1. anti-CdI2-type dititanium oxide, -1% axial strain in the [1-100] direction: r²SCAN lowest optical phonon at the zone centre (negative if imaginary) 171.0 cm⁻¹
2. CdNbPd2 (space group P4/mmm): SevenNet-0 (machine-learned potential) lowest optical phonon at the zone centre (negative if imaginary) 72.95 cm⁻¹
3. Sn5S2Te3 (space group Cm): r²SCAN lowest optical phonon at the zone centre (negative if imaginary) 20.12 cm⁻¹
4. BeHgZn2S4 (space group R3m): PET-OMAD-S+D3(BJ) (machine-learned potential) lowest optical phonon at the zone centre (negative if imaginary) 26.81 cm⁻¹
5. CoAlGe (space group P4/nmm), +1% biaxial strain in the (110) plane: HSE lowest optical phonon at the zone centre (negative if imaginary) 141.8 cm⁻¹
6. PbGe3Se2Te2 (space group Cm): GGA-PBEsol lowest optical phonon at the zone centre (negative if imaginary) 47.32 cm⁻¹
7. HgAl2 (space group Fm-3m): HSE lowest optical phonon at the zone centre (negative if imaginary) 204.3 cm⁻¹
8. InGa5BAs7 (space group R3m), +1.5% axial strain in the [0001] direction: r²SCAN lowest optical phonon at the zone centre (negative if imaginary) 34.66 cm⁻¹
9. BaCaHgSb2 (space group Cmc21): GGA-PBEsol lowest optical phonon at the zone centre (negative if imaginary) 36.66 cm⁻¹
10. Bi2Te5 (space group C2/m): GFN1-xTB (tight binding) lowest optical phonon at the zone centre (negative if imaginary) 25.88 cm⁻¹
11. Hf3In3Al2 (space group P-62m): GGA-PBEsol lowest optical phonon at the zone centre (negative if imaginary) 75.10 cm⁻¹
12. In2BP3 (space group I-4m2), -3% axial strain in the [001] direction: GGA-PBEsol lowest optical phonon at the zone centre (negative if imaginary) 50.25 cm⁻¹, mean lattice thermal conductivity at 300 K 10.13 W/(m K), lattice thermal conductivity across the c axis at 300 K 11.45 W/(m K), mean lattice thermal conductivity at 300 K with a single isotope of each element 10.17 W/(m K)
13. hcp Ag (space group P63/mmc), +0.75% shear strain between [11-20] and [0001]: PET-OMAD-S (machine-learned potential) lowest optical phonon at the zone centre (negative if imaginary) 74.03 cm⁻¹
14. Cd4STe3 (space group Pmm2): GGA-PBEsol lowest optical phonon at the zone centre (negative if imaginary) 31.75 cm⁻¹, mean lattice thermal conductivity at 300 K 3.912 W/(m K), mean lattice thermal conductivity at 300 K with a single isotope of each element 3.961 W/(m K)
15. PtSBr2 (space group P21/m): r2SCAN+rVV10 lowest optical phonon at the zone centre (negative if imaginary) 36.19 cm⁻¹
16. ZrPtGe (space group P63mc): PET-OMAD-S (machine-learned potential) lowest optical phonon at the zone centre (negative if imaginary) 85.15 cm⁻¹
17. MgPbF6 (space group R-3): r²SCAN lowest optical phonon at the zone centre (negative if imaginary) -203.9 cm⁻¹, mean electronic relative permittivity 2.841, long-wavelength refractive index (mean over directions) 1.685
18. La3RuZn2 (space group P4/mmm), -1.6% biaxial strain in the (001) plane: MACE-MPA-0 (machine-learned potential) lowest optical phonon at the zone centre (negative if imaginary) 29.56 cm⁻¹
19. Hf2RhCu3 (space group P4mm), under 8 GPa: GGA-PBEsol lowest optical phonon at the zone centre (negative if imaginary) 83.69 cm⁻¹
20. Li2RaSiSe4 (space group I-42m): GGA-PBEsol lowest optical phonon at the zone centre (negative if imaginary) 54.08 cm⁻¹, mean electronic relative permittivity 5.468, long-wavelength refractive index (mean over directions) 2.338, birefringence (extraordinary less ordinary index) 0.008
21. AuBiS2 (space group R-3m), biaxial ε_∥ = +1.5%, (0001) plane: WC lowest optical phonon at the zone centre (negative if imaginary) 43.08 cm⁻¹
22. Pd4Se (space group P-421c), +2.4% axial strain in the [001] direction: GGA-PBEsol lowest optical phonon at the zone centre (negative if imaginary) 69.06 cm⁻¹
23. monoclinic NO2 (space group P21/c), at 6 GPa: PET-MAD-S 1.6+D3(BJ) (machine-learned potential) lowest optical phonon at the zone centre (negative if imaginary) 84.50 cm⁻¹
24. dicopper antimonide (space group Fm-3m): GGA-PBEsol lowest optical phonon at the zone centre (negative if imaginary) 120.4 cm⁻¹